DFT results

formula	symmetry	system	method	result
Ga3Al5As8	P3m1	-1.2% biaxial strain in the (11-20) plane	DFT (LDA)	hole mass (harmonic mean over directions) 0.210 m_e; energy relative to the unstrained cell 3.131 meV/atom; mean in-plane stress, positive in tension -1.893 GPa
NbAsI	Cm, No. 8	-	DFT-PBE	volume 25.8 Å³/atom
AgFeCo4O8	R3m	-	PBE+U	largest spin moment on one atom 4.200 μB
Na2RbS3	Amm2	-	DFT-PBE	mean electron effective mass 0.55 m_e